Computed values

Crystal; Symmetry; Functional; Remark; E_f [eV per atom]; experiment
Hf2MoCu; P4/mmm; rev-vdW-DF2; -; -0.15; -
LiRhSe2; R-3m; TM; -; -0.70; -
MgSnF6; R-3; DFT-HSE06; -; -2.63; -
CdSc2SeTe3; P1; DFT (LDA); -; -0.80; -
BaMgPd2In2; P-3m1; DFT-r2SCAN; -; -0.64; -
InAl4P2Sb3; R3m; DFT-PBEsol; -; -0.17; -
Ti6PdPb; Pm-3; DFT-r2SCAN; -; -0.24; -
BaCaAuAs; F-43m; DFT-r2SCAN; -; -1.06; -
LuTiAl6; P4/mmm; SCAN; doubtful: it includes the strain energy of another functional's geometry; -0.42; -
AuIn; P6_3/mmc; MS2; doubtful: it includes the strain energy of another functional's geometry; -0.25; AuIn (phase not stated): formation enthalpy -10.8 kcal/mol (298.15 K)
AgGaSnS4; I-4; r2SCAN+SOC; -; -0.57; -
ordered PbS0.75Te0.25; C2/m; PET-OMAD-S (machine-learned potential); -; -0.48; -
LiIrSe2; P-3m1; GAM; -; -0.36; -
Cd3Zn2Se2Te3; R3m; PET-OMat-S (machine-learned potential); -; -0.53; -
Mg2Mn2Ti; I4/mmm; optB88-vdW; doubtful: it includes the strain energy of another functional's geometry; 0.09; -
V2MoCu; Fm-3m; SG4; -; 0.12; -
Zr3C2S; P63/mmc; DFT-HSE06; doubtful: it includes the strain energy of another functional's geometry; -1.38; -
LiAu2Si; Fm-3m; PET-OMat-S (machine-learned potential); -; -0.30; -
PtMo2S3Se3; P3m1; DFT-r2SCAN; doubtful: it includes the strain energy of another functional's geometry; -0.49; -
Ca2AuNi2; Immm; PET-OMat-S (machine-learned potential); -; -0.38; -
LaNiZnGa2; I-4m2; optB88-vdW; doubtful: it includes the strain energy of another functional's geometry; -0.51; -
Cu2HgSiS4; I-42m; PBEsol+SOC; doubtful: it includes the strain energy of another functional's geometry; -0.44; -
HfTiGe; Ima2; DFT-PBEsol; -; -0.65; -
Ge6SSe3Te2; Pmm2; MS2; doubtful: it includes the strain energy of another functional's geometry; -0.12; -